crystal  method  remark  result
*SiH2F2 → *SiH2F + *F on C54-TiSi2(111) (Si-terminated)  harmonic transition-state theory on r²SCAN+rVV10//rev-vdW-DF2  the same calculation in rev-vdW-DF2 missed its lab check on barriers  log10 of the forward rate coefficient in s⁻¹ at 200 °C 3.4; log10 of the forward rate coefficient in s⁻¹ at 300 °C 4.9; log10 of the forward rate coefficient in s⁻¹ at 400 °C 6.0; log10(k_rev/s⁻¹) at 300 °C, per site at unit coverages 7.5; log10 of the fraction of gas-phase collisions with the surface that lead to reaction at 300 °C -7.2
CH3C(CH3)CH3* dissociation into CH3CCH3* and CH3* on the N/Ti-terminated TiN(100) surface  harmonic transition-state theory on rev-vdW-DF2  this method missed its lab check on barriers  log10 of the forward rate coefficient in s⁻¹ at 200 °C -7.8; log10 of the forward rate coefficient in s⁻¹ at 300 °C -4.1; log10 of the forward rate coefficient in s⁻¹ at 400 °C -1.4; log10(k_rev/s⁻¹) at 300 °C, per site at unit coverages 6.1
the reaction CH2CHCCH* → CH2CHCC* + H* on Al/Co-terminated CoAl(110)  harmonic transition-state theory on r²SCAN+rVV10//rev-vdW-DF2  the same calculation in rev-vdW-DF2 missed its lab check on barriers; the slab's lower magnetic state isn't used  log10 of the forward rate coefficient in s⁻¹ at 200 °C 3.9; log10 of the forward rate coefficient in s⁻¹ at 300 °C 5.7; log10 of the forward rate coefficient in s⁻¹ at 400 °C 6.9; log10(k_rev/s⁻¹) at 300 °C, per site at unit coverages 4.4; log10 of the fraction of gas-phase collisions with the surface that lead to reaction at 300 °C 0.0
decomposition of surface-bound cyclo[CH(SiCl)CHCHCHCH] to surface cyclopentadienyl and surface SiCl on TaSi2(10-12) terminated by Si  harmonic transition-state theory on r²SCAN+rVV10//rev-vdW-DF2  the same calculation in rev-vdW-DF2 missed its lab check on barriers  log10 of the forward rate coefficient in s⁻¹ at 200 °C 5.7; log10 of the forward rate coefficient in s⁻¹ at 300 °C 7.2; log10 of the forward rate coefficient in s⁻¹ at 400 °C 8.2; log10(k_rev/s⁻¹) at 300 °C, per site at unit coverages 4.7
surface reaction C2H5(ads) + O(ads) → CH3CH(ads) + OH(ads) on Ir(211)  harmonic transition-state theory on optB88-vdW//rev-vdW-DF2  the same calculation in rev-vdW-DF2 missed its lab check on barriers  log₁₀(k_1/s⁻¹), forward step, per site with θ = 1 for each adsorbed reactant, T = 200 °C -1.6; log₁₀(k_1/s⁻¹), forward step, per site with θ = 1 for each adsorbed reactant, T = 300 °C 1.1; log₁₀(k_1/s⁻¹), forward step, per site with θ = 1 for each adsorbed reactant, T = 400 °C 2.9; log10(k_rev/s⁻¹) at 300 °C, per site at unit coverages -1.0
CH2C(OH)CHCO* → CH2C(O)CHCO* + H* on Rh(111)  harmonic transition-state theory on rev-vdW-DF2  this method missed its lab check on barriers  log10 of the forward rate coefficient in s⁻¹ at 200 °C 8.3; log10 of the forward rate coefficient in s⁻¹ at 300 °C 9.1; log10 of the forward rate coefficient in s⁻¹ at 400 °C 9.7; log10(k_rev/s⁻¹) at 300 °C, per site at unit coverages 6.3; log10 of the fraction of gas-phase collisions with the surface that lead to reaction at 300 °C 0.0
BOH* → OH* + B* on Mo(111)  harmonic transition-state theory on optB88-vdW//rev-vdW-DF2  the same calculation in rev-vdW-DF2 missed its lab check on barriers  log10 of the forward rate coefficient in s⁻¹ at 200 °C 6.6; log10 of the forward rate coefficient in s⁻¹ at 300 °C 7.7; log10 of the forward rate coefficient in s⁻¹ at 400 °C 8.6; log10(k_rev/s⁻¹) at 300 °C, per site at unit coverages 6.4
decomposition of adsorbed CCHCHCCHC to adsorbed CCHCHC and adsorbed CHC on the Ni(111) surface  harmonic transition-state theory on r²SCAN+rVV10//rev-vdW-DF2  the same calculation in rev-vdW-DF2 missed its lab check on barriers; the barrier may be too low, as DFT didn't follow the whole path  log10 of the forward rate coefficient in s⁻¹ at 200 °C 2.7; log10 of the forward rate coefficient in s⁻¹ at 300 °C 4.5; log10 of the forward rate coefficient in s⁻¹ at 400 °C 5.8; log10(k_rev/s⁻¹) at 300 °C, per site at unit coverages 4.4
surface dissociation step CNH* + * → CN* + H* on Co/Si-terminated CoSi(100)  harmonic transition-state theory on RPBE//rev-vdW-DF2  -  log10 of the forward rate coefficient in s⁻¹ at 200 °C 0.4; log10 of the forward rate coefficient in s⁻¹ at 300 °C 2.4; log10 of the forward rate coefficient in s⁻¹ at 400 °C 3.7; log10(k_rev/s⁻¹) at 300 °C, per site at unit coverages 7.6
the reaction Mo(NH)(OH)* → Mo(OH)* + NH* on Mo/N-terminated β-Mo2N(001)  harmonic transition-state theory on optB88-vdW//rev-vdW-DF2  the same calculation in rev-vdW-DF2 missed its lab check on barriers  log10 of the forward rate coefficient in s⁻¹ at 200 °C -0.3; log10 of the forward rate coefficient in s⁻¹ at 300 °C 2.3; log10 of the forward rate coefficient in s⁻¹ at 400 °C 4.1; log10(k_rev/s⁻¹) at 300 °C, per site at unit coverages 7.2
the reaction SiCl3* → SiCl2* + Cl* on Si-terminated Mo3Si(110)  harmonic transition-state theory on RPBE//rev-vdW-DF2  -  log10 of the forward rate coefficient in s⁻¹ at 200 °C 8.3; log10 of the forward rate coefficient in s⁻¹ at 300 °C 9.1; log10 of the forward rate coefficient in s⁻¹ at 400 °C 9.7; log10(k_rev/s⁻¹) at 300 °C, per site at unit coverages 10.4
splitting of chemisorbed Al(CH3)2ClI into adsorbed Al(CH3)2Cl and an iodine adatom on Al-terminated θ-CuAl2(001)  harmonic transition-state theory on optB88-vdW//rev-vdW-DF2  the same calculation in rev-vdW-DF2 missed its lab check on barriers; the saddle has no imaginary mode on a rigid slab  log10 of the forward rate coefficient in s⁻¹ at 200 °C 10.4; log10 of the forward rate coefficient in s⁻¹ at 300 °C 10.6; log10 of the forward rate coefficient in s⁻¹ at 400 °C 10.7; log10(k_rev/s⁻¹) at 300 °C, per site at unit coverages 9.8